Within DFT (PBEsol), Cr2W2CN3 in No. 187 is found to have a N(E) within ~0.4 eV of EF of 0.545 states/eV per atom.
Within vdW-DF-cx, the (0 0 1) face of RhAs2 in No. 14 (11.2 Å film) is found to have an electron work function of 4.87 eV.
GaAlIr2O8 in No. 44 was studied in hybrid DFT (HSE06), where its N(E) within ~0.4 eV of EF equals 0.165 states/eV per atom and its mixing energy relative to IrGaO4 and IrAlO4 in the I41md structure equals 2.300 meV per atom.
The (1 1 0) face of PdRuTi4 in No. 123 (4.3 Å film) was studied in DFT (PBEsol), where its N(E) within ~0.2 eV of EF equals 1.298 states/eV per atom.
orthorhombic cordierite Al4Mg2Si5O18 was studied in TASK, where its calculated width of the largest electronic gap close to EF equals 7.731 eV and its calculated E_gap (HOMO-LUMO) equals 7.731 eV.
Within r2SCAN+D3(BJ), Bi substituting for Te in InGa3TeSe3 in P3m1 (1 in 4) (remark: doubtful: the moment doesn't fit the electron count, so bands are partly filled on this k-mesh) is found to have a calculated E_gap (HOMO-LUMO) of 0.000 eV.
The (0 1 0) face of HfCu2Tl2Se4 in No. 12 (5.8 Å film) was studied in hybrid DFT (HSE06), where its surface energy σ equals 0.38 J/m^2.
Within MS-PBEl, the (1 0 0) face of Ga2BAs3 in No. 119 (7.5 Å film) is found to have an electron affinity of 4.30 eV.
In the lab, ZnO (P63mc) shows a band gap of 3.37 eV (wurtzite). Within vdW-DF-cx+U+SOC, wurtzite ZnO in No. 186 is found to have a calculated width of the largest electronic gap close to EF of 1.663 eV and a calculated E_gap (HOMO-LUMO) of 1.663 eV.
The (10-11) face of ZrBr2 in No. 148 (14.5 Å film) was studied in r2SCAN+D3(BJ), where its surface energy σ equals 0.07 J/m^2.
Within DFT (r2SCAN), Mo3W2N5 in No. 187 is found to have a N(E) within ~0.4 eV of EF of 0.574 states/eV per atom.
Within WC, the (11-20) face of BiKSSe in No. 160 (8.3 Å film) (remark: doubtful: it includes the strain energy of another functional's geometry) is found to have a surface energy σ of 0.42 J/m^2.
Within r2SCAN+rVV10, a sheet of SrPb2O2Cl2 in C2/m (2 layers) is found to have an electron affinity of 3.19 eV.
Neutral interstitial In (In_i) in AlGa4In3N8 in No. 160 (48-atom cell, from the pure elements) was studied in r2SCAN+D4 (remark: doubtful: it includes the strain energy of another functional's geometry), where its defect formation enthalpy ΔHf equals 5.11 eV.
The (11-20) face of CoRuTa2Si2 in No. 166 (7.8 Å film) was studied in hybrid DFT (HSE06), where its electron work function equals 4.44 eV.
Within r2SCAN+rVV10, substitutional Zn (Zn_Sn) in α-Sn (1 in 32) (remark: doubtful) is found to have a N(E) within ~0.4 eV of EF of 0.244 states/eV per atom.
The neutral Te vacancy (V_Te) (next to 1 Ca, 3 Pb and 2 Sn) in SnPb2CaTe4 in No. 10 (32-atom cell) was studied in evGW0@PBEsol, where its calculated width of the largest electronic gap close to EF equals 0.937 eV and its calculated E_gap (HOMO-LUMO) equals 0.937 eV.
The (0 0 1) face of RbO3 in No. 14 (3.7 Å film) was studied in EV93, where its electron affinity equals 3.34 eV.
VCo3 in R-3m was studied in PBEsol+DMFT, where its calculated Eg equals 0.00 eV.
Within rMS-RPBEl, a neutral Ru-on-Ta antisite in Ta2W2Ru in I4/mmm (25-atom cell) is found to have a N(E) within ~0.4 eV of EF of 0.655 states/eV per atom.
Within PET-MAD-S 1.6 (machine-learned potential), Sc6Bi2SbSe3 in C2/m is found to have a mean atomic volume of 23.3 Å3/atom.
Within DFT (PBEsol), the (1 0 0) face of Cu2Ag2Co3 in No. 107 (4.0 Å film) is found to have an average nearest-neighbour interatomic distance of 2.399 Å, a height difference between the highest and lowest nuclei in the film of 3.744 Å and a separation of the closest pair of atoms of 2.063 Å.
Within r2SCAN+rVV10, the (0 1 0) face of Sr2PbO4-type Mn2GeO4 (4.6 Å film) (remark: not the ground state) is found to have a surface energy σ of 1.40 J/m^2.
The (1 1 0) face of CuNi2Ru2 in No. 139 (7.4 Å film) was studied in hybrid DFT (HSE06), where its electron work function equals 4.73 eV.